WC gives ZnBr3 (space group C2) (lattice parameters set to CdBr3 values) a lowest Γ-point phonon frequency excluding acoustic modes (imaginary reported as negative) of 25.12 cm-1.
PBEsol gives AgAuCuTaTe4 (space group P222) (remark: without LO-TO splitting) a highest Γ-point phonon frequency of 208 cm-1.
HSE06 gives WZnAl2 (space group I4/mmm) a V/N of 14.7 Å³ per atom.
HSE06 gives C3GeSi6 (space group R3m) a V/N of 13.9 Å³ per atom.